DFT results

| Formula | Case | Method | Remark | Result |
|---|---|---|---|---|
| AuCu3-type LuGa3 | no grain boundaries, completely diffuse surface scattering, orientation average | PBEsol + a Boltzmann size-effect model | not checked against measurements; its bulk resistivity comes from a calculation that missed its lab check | thin-film resistivity at 295 K (5 nm thick) 20.5 μΩ cm; thin-film resistivity at 295 K (10 nm thick) 16.1 μΩ cm; thin-film resistivity at 295 K (20 nm thick) 13.8 μΩ cm; thin-film resistivity at 295 K (50 nm thick) 12.4 μΩ cm |
| half-Heusler MgNiBi | (110) single crystal, transport along [1-10], fully diffuse surface scattering (p = 0) | r2SCAN + a Boltzmann size-effect model | not checked against measurements; its bulk resistivity comes from a calculation that missed its lab check | thin-film resistivity at 295 K (5 nm thick) 18.5 μΩ cm; thin-film resistivity at 295 K (10 nm thick) 14.5 μΩ cm; thin-film resistivity at 295 K (20 nm thick) 12.2 μΩ cm |